With rVV10, we obtain for a neutral Ga-site vacancy (site 1 of 3) in monoclinic ordered In0.625Ga0.375Se (#6) (supercell of 32 atoms) (remark: doubtful: the moment doesn't fit the electron count, so bands are partly filled on this k-mesh) a theoretical energy separation between the highest filled and lowest empty states of 0.000 eV.
Calculations on neutral antisite Sb on the Cu sublattice in cubic Cu3Gd3Sb4 (#220) (supercell of 40 atoms) with DFT (PBEsol) yield a theoretical energy separation between the highest filled and lowest empty states of 0.000 eV.
Calculations on Ge substituting for P (next to 2 Nb and 4 Ta) in TaNbAsP (P1) (1 in 12) with r2SCAN meta-GGA yield a theoretical energy separation between the highest filled and lowest empty states of 0.000 eV.
Calculations on a neutral P-on-S antisite in Cs2Al2P2S (C2/m) (35-atom cell) with TASK yield a theoretical energy separation between the highest filled and lowest empty states of 0.976 eV.
With HSE06 hybrid DFT, we obtain for Fe substituting for Ga in hexagonal YGaO3 (P63cm) (1 in 6) a theoretical energy separation between the highest filled and lowest empty states of 3.649 eV, a total magnetic moment per cell of 5 μB and a maximum site-projected spin moment of 4.065 μB.
Calculations on substitutional Hf on the Pd site in pyrite-type palladium dinitride (#205) (on 1 of 8 sublattice sites) with HSE06 hybrid DFT yield a theoretical energy separation between the highest filled and lowest empty states of 0.000 eV.
With HSE06 hybrid DFT, we obtain for V substituting for Cd in rock-salt CdS (Fm-3m) (12.5% V) a theoretical energy separation between the highest filled and lowest empty states of 0.812 eV, a total magnetic moment per cell of 3 μB and a maximum site-projected spin moment of 2.698 μB.
Calculations on substitutional Na on the Ca site in monoclinic CaCuF5 (#15) (on 1 of 4 sublattice sites) with r2SCAN meta-GGA (remark: not the ground state) yield a theoretical energy separation between the highest filled and lowest empty states of 0.000 eV.
Calculations on rhombohedral F6GaRu (#148) with HSE06 hybrid DFT yield a theoretical energy separation between the highest filled and lowest empty states of 2.800 eV and a maximum site-projected spin moment of 0.749 μB.
With HSE06 hybrid DFT, we obtain for substitutional Ta on the Sn site (site 1 of 2) in trigonal PtSe8Sn2Ti (#156) (on 1 of 6 sublattice sites) a theoretical energy separation between the highest filled and lowest empty states of 0.000 eV.
With DFT-LDA, we obtain for the neutral Cd self-interstitial in trigonal Cd3Mg3STe5 (#156) (supercell of 48 atoms) a theoretical energy separation between the highest filled and lowest empty states of 0.198 eV.
With HSE06 hybrid DFT, we obtain for substitutional Bi on the S site (next to 3 Mo) in rhombohedral ordered W0.5Mo0.5STe (#160) (on 1 of 8 sublattice sites) a theoretical energy separation between the highest filled and lowest empty states of 0.000 eV.
With HSE06 hybrid DFT, we obtain for a neutral Zr-site vacancy (site 1 of 2) in orthorhombic Bi2Ni4Sb2Zr3 (#42) (supercell of 33 atoms) a theoretical energy separation between the highest filled and lowest empty states of 0.000 eV.
With DD-r2SCANH, we obtain for a neutral Sn-site vacancy in monoclinic GeO5SnSr (#15) (supercell of 32 atoms) a theoretical energy separation between the highest filled and lowest empty states of 2.816 eV, a total magnetic moment per cell of 4 μB and a maximum site-projected spin moment of 1.114 μB.
Calculations on a neutral Cl-site vacancy (2-fold site) in triclinic potassium trichlorogermanate (KGeCl3) (#2) (supercell of 30 atoms) with DD-RSH-CAM yield a theoretical energy separation between the highest filled and lowest empty states of 3.566 eV, a total magnetic moment per cell of 1 μB and a maximum site-projected spin moment of 0.312 μB.
Calculations on monoclinic Al3N2P (#8) with SOGGA yield a theoretical energy separation between the highest filled and lowest empty states of 0.000 eV.
Calculations on Ti substituting for Cu in chalcopyrite CuGaSe2 (I-42d) (1 in 8) with r2SCAN+rVV10 (remark: doubtful: the moment doesn't fit the electron count, so bands are partly filled on this k-mesh) yield a theoretical energy separation between the highest filled and lowest empty states of 0.000 eV.
With HSE06+D3(BJ), we obtain for substitutional Sb on the S site (site 5 of 7) in monoclinic HfS7SeSn3 (#8) (on 1 of 14 sublattice sites) a theoretical energy separation between the highest filled and lowest empty states of 0.000 eV.
With DFT (PBEsol), we obtain for substitutional B on the S site (4-fold site) in Chevrel-phase Mo3S4 (on 1 of 16 sublattice sites) a theoretical energy separation between the highest filled and lowest empty states of 0.000 eV.
With optB86b-vdW, we obtain for neutral antisite Sn on the Te sublattice in tetragonal In2SnTe (#122) (supercell of 32 atoms) a theoretical energy separation between the highest filled and lowest empty states of 0.000 eV.
With GFN1-xTB (tight binding), we obtain for Ru at a substitutional site in 2H-germanium (on 1 of 48 sublattice sites) a theoretical energy separation between the highest filled and lowest empty states of 0.119 eV.
With vdW-DF2, we obtain for InAl3B2P6 (P3m1) a theoretical energy separation between the highest filled and lowest empty states of 0.000 eV.
Calculations on monoclinic ordered Sn0.5Ge0.5Sb2Te4 (#6) with r2SCAN+D3(BJ) yield a theoretical energy separation between the highest filled and lowest empty states of 0.123 eV.
Calculations on substitutional Bi on the Sn site in monoclinic CdGa2O6Sn (#15) (on 1 of 4 sublattice sites) with HISS yield a theoretical energy separation between the highest filled and lowest empty states of 1.317 eV, a total magnetic moment per cell of 1 μB and a maximum site-projected spin moment of 0.241 μB.
Calculations on trigonal Cd2HgTe3 (#156) with vdW-DF3-opt2 yield a theoretical energy separation between the highest filled and lowest empty states of 0.000 eV.
With GW (G0W0@r2SCAN), we obtain for Bi substituting for Pd (site 2 of 2) in Ba2CaPd3O6 (Fmmm) (1 in 6) a theoretical energy separation between the highest filled and lowest empty states of 0.792 eV.
Calculations on the neutral N self-interstitial in monoclinic ordered Y3Sc0.5Ga0.5N4 (#10) (supercell of 32 atoms) with DFT-LDA yield a theoretical energy separation between the highest filled and lowest empty states of 0.000 eV.
With HSE06 hybrid DFT, we obtain for substitutional Rh on the W site in C40 tungsten silicide (on 1 of 9 sublattice sites) a theoretical energy separation between the highest filled and lowest empty states of 0.000 eV.
Calculations on substitutional Mg on the Cd site (site 4 of 6) in rhombohedral Cd6HgSe7 (#160) (on 1 of 18 sublattice sites) with DFT (PBEsol) (remark: doubtful: it relaxed to a cell whose proportions differ from the given one's by over 8%) yield a theoretical energy separation between the highest filled and lowest empty states of 0.132 eV.
Calculations on substitutional Er on the Nb site in monoclinic wolframite scandium orthoniobate (on 1 of 4 sublattice sites) with HSE06 hybrid DFT yield a theoretical energy separation between the highest filled and lowest empty states of 0.288 eV, a total magnetic moment per cell of 5 μB and a maximum site-projected spin moment of 3.239 μB.
Calculations on substitutional Ge on the N site (site 1 of 4) in rhombohedral AlN7Sc6 (#166) (14.3% Ge doping) with r2SCAN+D3(BJ) yield a theoretical energy separation between the highest filled and lowest empty states of 0.000 eV.
Calculations on substitutional Mo on the vanadium site in orthorhombic CuRb2S4V (#70) (on 1 of 4 sublattice sites) with HSE06 hybrid DFT yield a theoretical energy separation between the highest filled and lowest empty states of 1.212 eV, a total magnetic moment per cell of 1 μB and a maximum site-projected spin moment of 0.764 μB.